DFT results

With DD-RSH-CAM, we obtain for Cr on Al's site in α-AlF3 [R-3c] a nearest-neighbor Cr-F distance (charge state -1) of 1.96 Å and a Cr dopant offset from the lattice site at q = -1 of 0.00 Å.